Simulation summary

K6OPo2 (P-3m1, #164)
functional: HSE
theoretical Eg (direct): 2.053 eV

RbNaCa2P2 (P4mm, #99)
functional: DD-RSH-CAM
theoretical Eg (direct): 2.309 eV

SrAg2Se2 (P-3m1, #164), in the SrAg2S2 lattice
functional: HSE
theoretical Eg (direct): 1.621 eV

MgHg2ZnTe4 (P3m1, #156), +1.12% [11-20]/[0001] shear strain
functional: GW (G₀W₀@r2SCAN)
theoretical Eg (direct): 0.844 eV

Cd4ZnSe5 (I-4m2, #119)
functional: LC-ωPBE
theoretical Eg (direct): 6.236 eV
Hill shear modulus: 20.46 GPa
Hill-averaged Young's modulus: 55.44 GPa
elastic modulus C11: 95.95 GPa
elastic modulus C12: 37.39 GPa
elastic modulus C13: 55.71 GPa

Sn2PbSiO8 (C2/m, #12), in the Sn2GeSiO8 lattice
functional: HSE12s
theoretical Eg (direct): 3.510 eV

NaICl2 (C2/c, #15), ε_biax = -1% in the (001) plane
functional: PBE0
theoretical Eg (direct): 3.604 eV
energy relative to the unstrained structure: 0.275 meV/atom
direction-averaged in-plane stress σip (positive for tension): -0.142 GPa

Ti3GeO8 (C2/m)
functional: TASK
theoretical Eg (direct): 2.315 eV